Computed values

NbTe3 (Cmcm, No. 63) by vdW-DF3-opt2 => formation energy per atom -0.38 eV atom⁻¹
LiHf2S4 (Fd-3m, No. 227) by r²SCAN => magnetic moment 0.00 μ_B/atom
HfTiNb2C2N2 (P4/mmm, No. 123), spin-orbit: if heavy by Eliashberg theory (on r2SCAN's linear response, with PBEsol's spin-orbit correction) => r2SCAN superconducting coherence length in the clean limit, including any spin-orbit correction 21 nm, spread of the SC gap Δ(k) over the FS (r2SCAN, incl. any SOC correction) 40 %, r2SCAN λ⟨ω²⟩ with spin-orbit correction where applied 1420 meV²
AcPb3 (R-3m, No. 166) by Eliashberg theory (on r2SCAN's linear response, with PBEsol's spin-orbit correction) => r2SCAN superconducting coherence length in the clean limit, including any spin-orbit correction 49 nm, r2SCAN λ⟨ω²⟩ with spin-orbit correction where applied 45 meV², logarithmic average phonon frequency ω_log in r2SCAN, including any spin-orbit correction 5.1 meV
Sc15Ru20In4Ga (I4/m, No. 87) by r2SCAN, with independent particles => k_film(365 nm) 2.54, refractive index n of the film at 365 nm 3.51
RbBa3O2 (Cmcm, No. 63) by r²SCAN => reflectance difference between polarizations at 633 nm 22 points, mean imaginary relative permittivity ε″ due to interband transitions in the 800–2500 nm range 9.5, mean absorption cross section per unit volume of a small sphere in water at wavelengths from 700 to 1350 nm 46.5 μm² per μm³, mean absorption cross section per unit volume of a small sphere in water at wavelengths from 400 to 700 nm 13.1 μm² per μm³
PdVB5P6O26 (P2, No. 3) by r²SCAN => average volume per atom 11.5 Å³ per atom
(OF2)(CF4) (Cm, No. 8) by r2SCAN+rVV10 => elastic shear modulus 5 GPa, Young modulus 13 GPa
Ti5B4C3 (P-3m1, No. 164) by phonons alone in r2SCAN, at 300 K => electronic mean free path ℓ at T = 300 K calculated with r²SCAN 32.1 nm
ordered Ge0.5Si0.5As (P63mc, No. 186) by r2SCAN+rVV10 => magnetic moment 0.00 μ_B/atom
ZrTaC2 (R-3m, No. 166) by r²SCAN => formation energy per atom -0.90 eV atom⁻¹
Co3Ni2 (R-3m, No. 166), (0001) face, slab: large by RPBE => energy of nitrogen adsorption with the revised Perdew–Burke–Ernzerhof (RPBE) functional 0.36 eV
TiNb5GeSb (Pmm2, No. 25) by r²SCAN => volumetric mass density 8.34 g cm⁻³, energy relative to the most stable decomposition products 75 meV/atom, energy of cohesion 5.75 eV atom⁻¹, DOS at EF 1.19 per eV per atom
Co4RhIr (P4/mmm) by r²SCAN => energy relative to the most stable decomposition products 25 meV/atom, DOS at EF 0.84 per eV per atom
Nb2O5 (C2, No. 5) by HSE06 => calculated band gap Eg 3.28 eV; vs lab value: Nb2O5 (phase not stated): band gap = 3.4 eV (n-type)
ordered Cd0.5Zn0.5S2 (P21/c, No. 14) by HSEsol, of the electrons alone, at long wavelengths => Δn 0.088, optical index n 2.613
Cr2O4F (P4/n, No. 85) by r²SCAN => formation energy per atom -2.17 eV atom⁻¹
La5BiTe4 (I4/mmm, No. 139) by r2SCAN+rVV10 => average volume per atom 34.4 Å³ per atom
KNbSe2 (P-6m2) by r2SCAN+rVV10 => calculated band gap Eg 0.81 eV
VMo3O11F (P1, No. 1) by r2SCAN+U => B0 37 GPa
SbS2 (Fd-3m, No. 227) by r2SCAN+rVV10 => Drude plasma frequency for E ∥ a 3.40 eV, intraband plasma frequency for b-axis polarisation 3.40 eV, Drude plasma frequency for E ∥ c 3.40 eV, free-carrier plasma frequency along the direction where it is highest 3.40 eV
Te3Se (C2, No. 5) by HSE06 => calculated Eg^dir 0.86 eV
BeGaAsTe (Pmn21, No. 31), (001) face by r2SCAN+rVV10 (remark: may be polar) => surface formation energy 0.62 J/m^2
CaMnSiS4 (I-4, No. 82) by r²SCAN => magnetic moment 0.00 μ_B/atom
HfSe3 (P21/m, No. 11) by rev-vdW-DF2 => average volume per atom 23.4 Å³ per atom
w-BN by HSE06 => magnetic moment 0.00 μ_B/atom
ScMgRhSn (F-43m, No. 216) by r²SCAN => volumetric mass density 6.81 g cm⁻³, energy of cohesion 4.23 eV atom⁻¹
AcAl2N3 (Cmc21, No. 36) by r²SCAN => elastic shear modulus 77 GPa, Young modulus 197 GPa
InS (Pnnm, No. 58) by r²SCAN => elastic shear modulus 19 GPa, Young modulus 47 GPa
AgBiOS (P4/nmm, No. 129) by r2SCAN+rVV10 => formation energy per atom -0.75 eV atom⁻¹
MgAl2S4 (R-3m) by rev-vdW-DF2 => magnetic moment 0.00 μ_B/atom
CuMg2InTe4 (I-42m, No. 121), element: Cu by r2SCAN+rVV10 => frequency of the softest of the zone-centre optic and cell-doubling modes from r2SCAN with van der Waals interactions 34 cm^-1